## clean Pd(111), W atom (in Cl4W; bonded to 4 Cl, and to 4 Pd of the surface) of the adsorbed product of the step WCl5 → WCl4* + Cl*, coverage 0.95 per nm²
r2SCAN+rVV10 results
remark: the product may have lower forms
W-Cl bond length (min): 2.30 Å
largest bond length d(W–Cl): 2.42 Å
shortest W–Pd bond length to the surface: 2.45 Å
longest W–Pd(surf) bond length: 2.91 Å
height above the topmost non-hydrogen atom of the adsorbate-free surface: 1.9 Å